Computed values

La- and P-codoped o-HfO$_2$ (Pca2₁), La at 3.12% and P at 3.12% of the cation sublattice, fully relaxed Hf$_{30}$LaPO$_{64}$ supercell, one special quasi-random structure
functional: r2SCAN+rVV10
ρ: 10.117 g/cm³
effective polar optical phonon frequency: 298 cm-1

surface reaction MoO$_2$Cl$_2$_ads → MoO$_2$Cl_ads + Cl_ads on Mo(321) with 5.4 × 10¹⁴ cm⁻² of preadsorbed Al, simulation cell of 1.11 nm² in the surface plane
functional: rev-vdW-DF2
remark: this method missed its lab check on clean surfaces' barriers
apparent activation barrier, referenced to the gas-phase reactant: -4.73 eV

cyclo[C(CH3)(O)CHCCCH](ads) → CH3C(O)CHCCCH(ads) on Rh(100)
functional: harmonic transition-state theory on RPBE//rev-vdW-DF2
log10 of the forward rate coefficient in s⁻¹ at 200 °C: 4.2
log10 of the forward rate coefficient in s⁻¹ at 300 °C: 5.9
log10 of the forward rate coefficient in s⁻¹ at 400 °C: 7.1
log10 of the reverse rate constant in s⁻¹ at 300 °C: -1.8

TaN (P$\bar{6}$2m, #189), Rh diffusing by the vacancy mechanism, substitutional on the Ta site, paired with a Ta vacancy, chemical potentials limited by the elemental phases or spontaneous vacancy formation, competing compounds neglected
functional: RPBE on r2SCAN geometries
remark: the same calculation in r2SCAN missed its lab check; may not be converged with the cell's size; diffusion in real samples may be far faster
activation energy of diffusion with equilibrium vacancies, Ta-rich: 5.34 eV
activation energy of diffusion with equilibrium vacancies, N-rich: 3.38 eV

α-cristobalite SiO2(101) with 4.9 single silanols per nm², band of the O-H stretch of weakly hydrogen-bonded OH bonded to Si (the higher in wavenumber of 2 such; 2 modes per cell) at the reacting site before the step O-H* + BCl3 → O-BCl2* + HCl, 1.6 nm² cell
functional: rev-vdW-DF2
mean internuclear distance r of the bonds taking part in the stretch: 0.976 Å

gas-phase dissociative electron attachment e⁻ + B(NH2)(NHtBu)2 → B(NH2)(NHtBu) + NHtBu⁻
functional: B2GP-PLYP-D3(BJ)//ωB97X-D3(BJ)
remark: not checked against measurements
thermodynamic threshold (T = 0 K): 4.18 eV

MoC (P$\bar{6}$m2, #187), Ni diffusing by the vacancy mechanism, replacing molybdenum, with a molybdenum-site vacancy as its partner
functional: HSE06 on r2SCAN geometries
remark: not checked against measurements; a hybrid on so coarse a k-mesh is unreliable in a metal; activation energies built on it missed their lab check
migration barrier within the (001) plane: 2.72 eV

m-HfO$_2$, substitutional In impurity at the Hf site next to a substitutional Al impurity at the Hf site (InHf–AlHf), charge -1, spin 1/2, about C1 symmetry, nucleus: Al with 6 O at 1.84 to 2.18 Å, part of the defect, 1.87 Å from the atom with the most spin
functional: HSE
remark: this charge is never the stable one; the isotropic part lacks core polarization
smallest-magnitude principal value of the ²⁷Al hyperfine tensor: -13.1 MHz
intermediate-magnitude principal component of A(²⁷Al): -15.6 MHz
principal ²⁷Al hyperfine coupling of largest magnitude: -16.2 MHz

gas-phase ligand exchange MoH2(EtCp)2 + Zn(C2H5)2 → MoH(C2H5)(EtCp)2 + ZnH(C2H5)
functional: transition-state theory with Eckart tunneling on ωB97M-V//ωB97X-D3(BJ)
remark: not checked against measurements
log10 of the ratio of reaction rate to collision rate at 100 °C in the high-pressure limit: -33.4
log10 of the ratio of reaction rate to collision rate at 200 °C in the high-pressure limit: -27.8
log10 of the ratio of reaction rate to collision rate at 300 °C in the high-pressure limit: -24.2
log10 of the ratio of reaction rate to collision rate at 400 °C in the high-pressure limit: -21.6

3C-SiC (F-43m), B on C's site next to B on C's site, 3C polytype, charge -1, spin 1/2, about C2v symmetry, nucleus: Si with 3 C at 1.89 to 1.91 Å and 1 B at 1.96 Å, 1.96 Å from the atom with the most spin, mean of 2 alike
functional: r2SCAN on HSE06 geometries
remark: the isotropic part lacks core polarization
A$_{iso}$(²⁹Si): -55.4 MHz
b(²⁹Si) (A∥ = a + 2b): -11.6 MHz

water-induced splitting of the B(OH)$_2$-OSi(OH)$_3$ cluster (borosilicate glass model) at its B-O linkage in aqueous medium, 4 additional explicit water molecules, pure water, associative mechanism
functional: LC-ωPBE-D3(BJ)/SMD//B3LYP-D4
remark: this method missed its lab check
maximum Gibbs energy rise from the reactants or any minimum to a later transition state at 25 °C: 52.1 kJ/mol
log10 of the Eyring rate constant per bond (s⁻¹) in pure water at 25 °C: 3.7

2H-MoS2 (P63/mmc) with Ru on 4.17% of the Mo sites (7.7×10²⁰ cm⁻³), bulk layered crystal, periodic array of neutral dopants, at the undoped r2SCAN+rVV10 lattice, site symmetry mm2, no spin-orbit coupling
functional: HSE06 on r2SCAN+rVV10 geometries
remark: not checked against measurements; another form is close in energy, and other methods may prefer it; the valence band edge is ill-defined
calculated ε̄ − E$_V$ of the second-lowest in-gap impurity band: 1.35 eV
calculated bottom of impurity band 2 in the band gap, counted from lowest, above the valence-band edge: 1.16 eV
calculated maximum energy of the second-lowest defect band in the gap above the VBM: 1.41 eV
band filling of the second-lowest impurity band inside the gap: 0.0 %
Ru character of the second-lowest impurity band in the band gap: 24 %
Ru neighbor projection of the second-lowest in-gap impurity band: 13 %

bare (100)-oriented MgO surface, one impact of a neutral 35 eV Ar atom, incident along the normal, aimed at a point 0.1 Å from the highest Mg atom, on a line that passes 0.10 Å from Mg at the top and 0.09 Å from O 2.1 Å below the top, slab at 0 K, depths below the host's highest atom, negative above it
functional: r2SCAN molecular dynamics
remark: the total energy wasn't well conserved; one trajectory, not a mean
slab kinetic energy at 45.4 fs: 15.51 eV
slab kinetic energy at 79 fs: 12.41 eV
slab kinetic energy at 97.8 fs: 12.66 eV
slab kinetic energy at 113.9 fs: 14.75 eV
slab kinetic energy at 149 fs: 11.27 eV
slab kinetic energy at 166.3 fs: 9.56 eV

SiH$_2$Cl$_2$(ads) → SiHCl$_2$(ads) + H(ads) on WSi$_2$(112) (tetragonal, Si termination, W precoverage 18.5 nm⁻²), simulation cell of 1.24 nm² in the surface plane
functional: harmonic transition-state theory on r2SCAN+rVV10//rev-vdW-DF2
remark: the same calculation in rev-vdW-DF2 missed its lab check on clean surfaces' barriers; the layer is metastable; only an estimate, as no saddle converged; may be too fast, as any rise to the separated fragments isn't counted; a reactant or product has no intact minimum; further bonds break past the saddle
common logarithm of the reaction probability per molecule striking the surface from the gas at 300 °C: 0.0

otherwise H-covered Si(001)-2×1, reaction SiCl4(g) → SiCl3* + Cl* (dissociative adsorption) at neighbouring atoms of two dimers in one row (bare Si and bare Si), 2.36 nm² cell
functional: RPBE//r2SCAN+rVV10
remark: not checked against measurements
E$_{ads}$ before reaction (negative = bound): 0.27 eV
reaction energy from separated reactants to product: -1.75 eV

amorphous In-Ga-Zn oxide (In:Ga:Zn = 2:1:3), Zn atom (bonded to 4 O at 1.92 to 2.06 Å), defect-free, quenched sample 4
functional: r2SCAN with semicore states
remark: such values missed their lab check; a learned potential made the glass
⁶⁷Zn quadrupolar coupling constant C_Q: 13.6 MHz

PtSSe-on-SnS$_2$ bilayer, AbC BcA stacked, with the PtSSe layer ordered Se-Pt-S upward, site letters run upward, cations lowercase and anions uppercase, layers constrained to equal in-plane lattice constants
functional: rev-vdW-DF2
remark: not checked against measurements; sensitive to the choice of valence shells
stacking energy relative to AbC AbC: -3.66 meV per unit cell
distance from the top atomic plane of the lower layer to the bottom atomic plane of the upper layer: 2.953 Å

gaseous TiCl3(dmae), name: trichloro(2-dimethylaminoethoxo)titanium
functional: ωB97M-V without VV10//ωB97X-D3(BJ)
remark: not checked against measurements
orientationally averaged static electronic polarizability: 20.9 Å3

Ti diffusion in bulk fcc Al
functional: r²SCAN
remark: this method missed its lab check
relative stability of substitutional Ti (energy above the lowest-energy Ti state there): 0.00 eV
energy of the Ti–vacancy complex on Al sites above the most stable Ti configuration there: 0.64 eV

Ti/Pt(111) (single adatom), unreacted adsorbed state
functional: r2SCAN+rVV10
remark: this method missed its lab check; the program warned about an electronic state
E$_{bind}$ vs. free atom (> 0 if bound): 6.65 eV

amorphous indium zinc oxide with an atomic In:Zn ratio of 1:1, O atom (bonded to 3 In; to 3 In and 1 Zn without the defect; 2.71 Å from the defect) at interstitial H (charge +1; as a hydroxyl; nearest metals Zn at 2.5 Å, Zn at 2.5 Å, In at 2.7 Å, In at 3.0 Å and In at 3.0 Å)
functional: HSE06 on r2SCAN geometries
remark: such values missed their lab check; a learned potential made the glass
¹⁷O NMR quadrupolar coupling parameter C_Q: 5.42 MHz

TiSi (Pnma, #62), Ni diffusing by the vacancy mechanism, replacing silicon, paired with a silicon vacancy, with b < c < a
functional: r²SCAN
net Bader charge of the Ni atom in the transition state: -1.47 e
m_Ni at the TS: 0.01 μB
defect relaxation volume in the saddle-point configuration: 3.6 Å3
minimum Ni-Si distance at the transition state: 2.25 Å
minimum Ni-Ti distance at the transition state: 2.34 Å

reactant complex of the gas-phase protolysis Ir(acac)(CO)2 + CH3CH(CH3)OH → Ir(CH3CH(CH3)O)(CO)2 + Hacac, singlet; Hacac: acetylacetone (enol), acac: acetylacetonate
functional: ωB97X-D3(BJ)
H–O separation for the bond created by the reaction: 2.11 Å
H-O Mayer bond order (bond formed by the reaction): 0.00

IrCl(CO)$_3$* → Ir(CO)$_3$* + Cl* on Al/Ir-terminated IrAl(110) with 5.9 preadsorbed CH$_3$ per nm², simulation cell of 1.02 nm² in the surface plane
functional: rev-vdW-DF2
remark: the saddle has no imaginary mode on a rigid slab
breaking Ir-Cl bond distance at the TS: 2.61 Å
q$_{ads}$(TS), net Bader charge: -1.34 e
zero-point energy correction to the forward activation energy: -0.02 eV

W(CO)6 adsorbed on bare wurtzite ZnO(10-10), coverage 0.75 per nm², intact
functional: rev-vdW-DF2//r2SCAN+rVV10
remark: not checked against measurements
adsorption energy (negative if bound): -1.10 eV

β-Si3N4(0001) with 6.0 NH2 and 6.0 NH per nm², gain peak (mostly the antisymmetric N-H stretch of hydrogen-bonded NH2 bonded to Hf and Si) in the infrared difference spectrum (after less before, reacting groups only, field normal to the surface, 20 cm-1 line width) of the step N-H* + HfCl4 → N-HfCl3* + HCl, 1.5 nm² cell
functional: r2SCAN+rVV10
remark: not checked against measurements; the product may have lower forms
IR band strength gained per cell, quoted for a single line with the same peak height: 23 km/mol

surface reaction SiBr$_2$Cl$_2$(a) → SiBr$_2$Cl(a) + Cl(a) on the Si termination of HfSi(210) (unit cell axes b < c < a)
functional: rev-vdW-DF2
remark: not checked against measurements
reaction energy E$_{rxn}$, non-interacting separate adsorbates: -2.34 eV

MgZn$_7$Se$_8$ (F$\bar{4}$3m, #216), substitutional Hf impurity at the Mg site (HfMg), chemically ordered alloy
functional: DD-RSH-CAM
upper limit of the stable charge-state range: 2 e
minimum stable charge state: 0.00 e

ZrSi$_2$ (Cmcm, #63), La diffusing by the vacancy mechanism, on Si's site, paired with a Si vacancy, axes c < a < b, rich limits from the pure elements or spontaneous vacancy formation, competing phases ignored
functional: RPBE on r2SCAN geometries
remark: the same calculation in r2SCAN missed its lab check; diffusion in real samples may be far faster
activation energy of diffusion with equilibrium vacancies, Zr-rich: -0.43 eV
activation energy of diffusion with equilibrium vacancies, Si-rich: 0.40 eV

wurtzite AlN with Mg on 12.5% of the cation sites and compensating vacancies on 4.17% of the N sites, stress-free, one quasi-random Al42Mg6N46 cell, lowest unconstrained path found for polarization reversal in 48 formula units
functional: r2SCAN+rVV10
remark: not checked against measurements
ferroelectric switching energy barrier: 72.0 meV per formula unit

Pd (Fm$\bar{3}$m, #225), interstitial He ($\mathrm{He_{i}}$) diffusion
functional: r2SCAN+rVV10 + harmonic transition-state theory on rescaled r2SCAN geometries and vibrations
remark: not checked against measurements; run without spin, though r2SCAN would give the crystal moments; rough, as the barrier is comparable to kT; most of the impurity would be trapped at vacancies, so a measured diffusivity would be lower
log10 of the diffusion coefficient in m²/s at 100 °C: -8.2
log10 of the diffusion coefficient in m²/s at 400 °C: -8.0
log10 of the diffusion coefficient in m²/s at 800 °C: -8.0
effective activation energy of diffusivity, −k$_B$ d(ln D)/d(1/T), at 400 °C: 0.01 eV
log₁₀[D₀/(m² s⁻¹)] at 400 °C: -7.9

(010) face of orthorhombic NiSi (Pnma, b shortest), initially bare, with oxygen adsorbed at an areal density of 14.2 atoms nm⁻², reaction H2O(g) → O(surface) + H2(g), lateral cell area of 1.13 nm²
functional: r2SCAN+rVV10
remark: not checked against measurements; a rebuilt layer, which a real surface needn't reach; the starting surface has a lower form
average ΔE of reaction over the coverage range from zero to the present coverage: -1.64 eV